First-principles data

[r²SCAN-D4//ωB97X-D3(BJ)] gas-phase dissociative electron attachment e⁻ + Pd(allyl)H → PdH⁻ + allyl (remark: not checked against measurements): reaction threshold energy from thermochemistry at 0 K = 0.92 eV
[ωB97M-V//ωB97X-D3(BJ)] gas-phase dissociative electron attachment e⁻ + B(CH2Ph)Cl2 → B(CH2Ph)Cl⁻ + Cl (remark: not checked against measurements): reaction threshold energy from thermochemistry at 0 K = 4.42 eV